DFT results

According to HSE06 on r2SCAN geometries, MgZnO2:Sb (space group Pmc2₁) with Sb substituting 6.25% of Zn, [Sb_Zn] = 1.3×10²¹ cm⁻³ (ordered alloy, periodic array of neutral dopants, at the undoped r2SCAN lattice, site symmetry m, no spin-orbit coupling) (remark: not checked against measurements; another form is close in energy, and other methods may prefer it) has a spectral weight kept by the unfolded band (at the Fermi surface) of 64 %, a share of the band on Sb (at the Fermi surface) of 16 % and a share of the band on the replaced atom before doping (at the Fermi surface) of 1.9 %. According to HSE06 on r2SCAN geometries, InSb (space group F-43m) doped with 9.0×10²⁰ cm⁻³ S occupying 6.25% of the Sb sublattice (periodic array of neutral dopants, at the undoped r2SCAN+rVV10 lattice, no spin-orbit coupling) (remark: not checked against measurements) has a spectral weight kept by the unfolded band (at the Fermi surface) of 66 %, a share of the band on S (at the Fermi surface) of 5.5 % and a share of the band on the replaced atom before doping (at the Fermi surface) of 3.0 %. According to r²SCAN, BAs:Zn (F-43m, [Zn] = 2.3×10²¹ cm⁻³, 6.25% of the B sublattice) (periodic dopants in the neutral charge state, lattice vectors of the r2SCAN-relaxed undoped host, spin-orbit effects omitted) (remark: not checked against measurements) has a spectral weight kept by the unfolded band (at the Fermi surface) of 64 %, a share of the band on Zn (at the Fermi surface) of 9.4 % and a share of the band on the replaced atom before doping (at the Fermi surface) of 2.8 %. According to TASK on r2SCAN geometries, Ge (Fd-3m) doped with 0.781 at.% substitutional Mg (3.4×10²⁰ cm⁻³) (periodic array of neutral dopants, at the undoped r2SCAN lattice, no spin-orbit coupling, conduction band edge taken at L) (remark: not checked against measurements; the band is ill-defined at some k-points) has a spectral weight kept by the unfolded band (at the Fermi surface) of 53 %, a share of the band on Mg (at the Fermi surface) of 1.9 % and a share of the band on the replaced atom before doping (at the Fermi surface) of 0.8 %. At the HSE06 on r2SCAN geometries level, 1.4×10²¹ cm⁻³ Cd-doped GaAlAs2 (P-4m2 host, Al-site dopant fraction 12.5%) (ordered alloy, periodic array of neutral dopants, at the undoped r2SCAN lattice, no spin-orbit coupling) (remark: not checked against measurements) shows a spectral weight kept by the unfolded band (at the Fermi surface) of 69 %, a share of the band on Cd (at the Fermi surface) of 6.3 % and a share of the band on the replaced atom before doping (at the Fermi surface) of 1.1 %. According to LAK on r2SCAN geometries, F-43m BAs with [C_B] = 2.3×10²¹ cm⁻³ (6.25% of B sites) (periodic array of neutral dopants, at the undoped r2SCAN lattice, no spin-orbit coupling) (remark: not checked against measurements; the band is ill-defined at some k-points) has a spectral weight kept by the unfolded band (at the Fermi surface) of 69 %, a share of the band on C (at the Fermi surface) of 12 % and a share of the band on the replaced atom before doping (at the Fermi surface) of 2.7 %.